DFT results

| Crystal | System | Method | Remark | Density of states N(E) averaged over approximately EF ± 0.2 eV [states/eV per atom] |
|---|---|---|---|---|
| Sr2Ir | (110) film, about 8 Å thick, with Pt for the outermost Ir | PBEsol+SOC | doubtful | 0.583 |